DFT results

Q: What does PBEsol give for SnGeTi2O8 (space group No. 143)?
A: The volume is 22.9 Å³ per atom.

Q: What does MACE-MPA-0 (machine-learned potential) give for Al3Ga2CuO8 (space group No. 1) (remark: doubtful; without LO-TO splitting)?
A: The highest zone-center phonon is 751 cm⁻¹.

Task: estimate the PET-OMat-S+D3(BJ) (machine-learned potential) result for AlSc5GaN7 (space group Cm).
Answer: lowest optical phonon at the zone centre (negative if imaginary) 115.8 cm⁻¹

Task: estimate the PBEsol result for Al2InF9 (space group No. 123).
Answer: volume 14.0 Å³ per atom